DFT results

Task: estimate the hybrid DFT (HSE06) result for substitutional Br on the Se site (Br_Se) in monoclinic As2Se3 (P21/c) (Wyckoff position 4e at (0.13, 0.62, 0.6)).
Answer: PL band width W(300 K) for hole capture by the 0 state 0.38 eV

Q: What does r2SCAN with HSE06 band edges give for substitutional Br on the Se site (Br_Se) in SrCuSeF (P4/nmm)?
A: The PL band width W(300 K) for hole capture by the -1 state is 0.41 eV.

Task: estimate the r2SCAN with HSE06 band edges result for Er on Mg's site in MgBeSe2 (I-42d) (remark: further charges may be stable).
Answer: PL band width W(300 K) for hole capture by the 0 state 0.28 eV

Task: estimate the r2SCAN+rVV10 with HSE06 band edges result for Se on Ge's site in K2GeSe3 (P-1).
Answer: PL band width W(300 K) for hole capture by the -1 state 0.49 eV